Calculations on Ni₃PdSi₄ in P2₁/m with r²SCAN yield a density of states at the Fermi energy of 0.27 per eV per atom.
With r²SCAN, we obtain for LiLa₂Rh₄P₃ in P4̄m2 a density of states at the Fermi energy of 0.33 per eV per atom.
Calculations on Y₃IrAgAuIn₃ in P6̄ with r²SCAN yield a density of states at the Fermi energy of 0.50 per eV per atom.
Calculations on MgPdAl in Pbcm with r²SCAN yield a density of states at the Fermi energy of 0.25 per eV per atom.
With r²SCAN, we obtain for MgNi₂As in Cmcm a density of states at the Fermi energy of 0.45 per eV per atom.
With r²SCAN, we obtain for NiCuZnAl in P4mm a density of states at the Fermi energy of 0.32 per eV per atom.
Calculations on Ni2InAl in P63/mmc with r²SCAN yield a density of states at the Fermi energy of 0.42 per eV per atom.
Calculations on CaLa₂Mg₉ in R3̄m with r²SCAN yield a density of states at the Fermi energy of 0.74 per eV per atom.
With r²SCAN, we obtain for Ca5Mg2Ga2 in Cmce a density of states at the Fermi energy of 0.81 per eV per atom.
Calculations on Zr₂FeNi₃ in R3̄m with r²SCAN yield a density of states at the Fermi energy of 0.94 per eV per atom.
With r²SCAN, we obtain for Pd₃Sn₂P in Cmc2₁ a density of states at the Fermi energy of 0.30 per eV per atom.
With r²SCAN, we obtain for Sr3Ag3Sn8 in C2/m a density of states at the Fermi energy of 0.32 per eV per atom.
Calculations on TiRh2 in Pnma with r²SCAN yield a density of states at the Fermi energy of 0.46 per eV per atom.
Calculations on MnIr₃ in P6₃/mmc with r²SCAN yield a density of states at the Fermi energy of 0.95 per eV per atom.
Calculations on VFe5Pt6 in Cmmm with r²SCAN yield a density of states at the Fermi energy of 0.52 per eV per atom.
Calculations on PtAu₂Sn₆ in P3̄1m with r²SCAN yield a density of states at the Fermi energy of 0.39 per eV per atom.
With r²SCAN, we obtain for Y₂Ir₂In₃ in C2/m a density of states at the Fermi energy of 0.46 per eV per atom.
With r²SCAN, we obtain for Tm₂ReC₂ in Pnma a density of states at the Fermi energy of 0.35 per eV per atom.
With r²SCAN, we obtain for orthorhombic dichromium boride a density of states at the Fermi energy of 0.45 per eV per atom.
With r²SCAN, we obtain for LaFeGa₄ in Pmma a density of states at the Fermi energy of 0.39 per eV per atom.
Calculations on Ni₂IrPdAl₄ in R3̄m with r²SCAN yield a density of states at the Fermi energy of 0.32 per eV per atom.
Calculations on CoMnRuO6 in P42nm with r²SCAN+U yield a density of states at the Fermi energy of 0.13 per eV per atom.
Calculations on Y2RuRhZn in Imm2 with r²SCAN yield a density of states at the Fermi energy of 0.51 per eV per atom.
With r²SCAN, we obtain for Mg₄CoSn in Immm a density of states at the Fermi energy of 0.19 per eV per atom.